Computed values

At the r2SCAN level, Ba-site Cs in Ba2Se3 (Cmc21, no. 36) (1 in 12) shows a unit-cell parameter a of 8.669 Å, a unit-cell parameter b of 9.065 Å, a length of lattice vector c of 8.554 Å, a ⟨dNN⟩ (dopant site, 7-fold coordination) of 3.569 Å and a relative change in mean atomic volume of 0.495 %. According to LDA, tetragonal indium monotelluride has a computed E_gap (HOMO-LUMO) of 0.000 eV. According to PBEsol, a RbBeCl3(010) slab (Cmc21, no. 36) (20.6 Å film) has a surface formation energy of 0.10 J m-2. At the r2SCAN level, a neutral vacancy on the O sublattice (next to 1 Sb) in Ba4NiSbO8 (Cmmm, no. 65) (28-atom cell, from the pure elements) shows a defect formation enthalpy ΔHf of 3.81 eV. At the MS2 level, neutral antisite Ti on the Ta sublattice in HfTi2TaN4 (Pmm2, no. 25) (32-atom cell) shows a D(E) averaged from about 0.4 eV below to about 0.4 eV above EF of 0.393 states/eV per atom. According to PBEsol, a neutral vacancy on the Cu sublattice (next to 5 Al, 6 Cu and 1 Ga) in Cu7GaAl4 (P-1, no. 2) (24-atom cell) has a D(E) averaged from about 0.4 eV below to about 0.4 eV above EF of 0.238 states/eV per atom. At the r2SCAN+D3(BJ) level, a neutral vacancy on the S sublattice (next to 2 Cd and 2 Zn) in CdZn3STe3 (Pm, no. 6) (32-atom cell, from the pure elements) shows a defect formation enthalpy ΔHf of 3.59 eV. According to PBEsol, Ti-site Ta in TiV3In2C2 (P3m1, no. 156) (1 in 4) has a unit-cell parameter a of 3.013 Å, a length of lattice vector c of 13.64 Å, a ⟨dNN⟩ (dopant site, 3-fold coordination) of 2.119 Å and a relative change in mean atomic volume of 0.523 %. At the PBEsol level, SnGe3Si2N8 (C2/m, no. 12) shows a unit-cell parameter a of 10.01 Å, a unit-cell parameter b of 5.780 Å and a length of lattice vector c of 5.844 Å. According to HISS+SOC, Hf11TiN16 (Pm, no. 6) (remark: doubtful: it includes the strain energy of another functional's geometry) has a mixing energy relative to Hf3N4 and Ti3N4 in the Pnma structure of 3.826 meV per atom. At the HSE06 level, a neutral vacancy on the Ti sublattice (next to 8 Al and 4 Ti) in Ti3Nb3Al10 (Cmmm, no. 65) (32-atom cell, from the pure elements) (remark: doubtful: it includes the strain energy of another functional's geometry) shows a defect formation enthalpy ΔHf of 1.93 eV. At the N12-SX level, Nb3Au2 (I4/mmm, no. 139) shows a D(E) averaged from about 0.4 eV below to about 0.4 eV above EF of 0.465 states/eV per atom. At the LDA level, AuCu6Sn5 (P-6m2, no. 187) shows a D(E) averaged from about 0.4 eV below to about 0.4 eV above EF of 0.370 states/eV per atom. According to PBEsol, vanadium-site Ti in VMo3 (Fm-3m, no. 225) (1 in 8) has a substitution energy of -0.11 eV. At the SevenNet-0 (machine-learned potential) level, Ta-site Pd in ditantalum silicide (I4/mcm, no. 140) (1 in 16) shows a substitution energy of 0.50 eV. According to r2SCAN, Ta2MoZn (P4/mmm) has a unit-cell parameter a of 3.273 Å and a length of lattice vector c of 6.094 Å.